compound & system & method & rise of the I (at 20.59 fs) [Å] & rise of the I (at 42.59 fs) [Å] & rise of the I (at 71.19 fs) [Å] & rise of the I (at 104.19 fs) [Å] & rise of the I (at 148.19 fs) [Å] \\
\hline
slab of Si(100)-(2×1) with each dimer atom capped by one H and 0.8 caps per nm² subsequently exchanged for I & recoil ejection of I from the surface, kick along the outward normal to the I atom, which has 1 I-Si bond to the surface and is outermost, 1.18 nm² cell at 0 K, one trajectory after a recoil of 4.331 eV & r²SCAN molecular dynamics & 0.51 & 1.00 & 1.53 & 2.01 & 2.50 \\